Calculated properties

Compound & System & Method & Remark & Reaction energy at infinite separation of the adsorbed species [eV] \\
\hline
reaction Al(CH3CH(CH2)CH3)2(EtCp)* → Al(CH3CH(CH2)CH3)2* + (EtCp)* on Al-terminated Ni2Al3(10-11) & - & RPBE//rev-vdW-DF2 & this method puts whole depositions too far uphill; an adsorbate's ring lies on the surface, and has nearly left its metal & -0.77 \\
CH3OH* dissociation to CH2OH* + H* on CH2CHCHCH2/Ru(0001) with 2.0 CH2CHCHCH2 species/nm² & surface cell area 1.02 nm² & optB88-vdW//rev-vdW-DF2 & not checked against measurements & -0.12 \\
SiH2Cl2* ⟶ SiH2Cl* + Cl* on a 3.4 nm⁻² EtCp-precovered, Si-terminated CoSi2(111) surface & surface cell area 1.49 nm² & optB88-vdW//rev-vdW-DF2 & not checked against measurements; the layer rearranges into a lower form than its reference; the layer has a lower arrangement that the search missed & 0.40 \\
the reaction cod* → cyclo[CH2CH2CHCHCH2CHCHCH]* + H* on Pt(111) & cod: 1,5-cyclooctadiene & RPBE//rev-vdW-DF2 & not checked against measurements & -0.11 \\